Computed values

| compound | symmetry | system | theory | remark | calculated band gap [eV] |
|---|---|---|---|---|---|
| Ni2Cu5 | No. 12 | biaxial ε_∥ = +3.6%, (001) plane | LDA | - | 0.00 |
| W3Ta | No. 10 | - | WC | - | 0.00 |
| orthorhombic perovskite RbNbO3 | - | - | GW (G0W0 from PBE) | - | 3.49 |
| ordered TlCl0.5I0.5 | No. 38 | - | HSE06@PBE | - | 2.05 |
| SiWO5 | No. 6 | +1.5% equibiaxial strain in (001), other strain components zero | GLLB-SC | - | 4.17 |
| Ge2Si | No. 12 | external pressure of 2 GPa | LDA | - | 0.45 |
| CdHgZnTe3 | No. 156 | biaxial ε_∥ = -2.4%, (0001) plane | optB88-vdW | doubtful: the gap is so narrow that the bands may be crossed or inverted | 0.03 |
| ordered Mg0.5Cd0.5Te | No. 160 | biaxial ε_∥ = +1.5%, (0001) plane | HSE06 | - | 2.04 |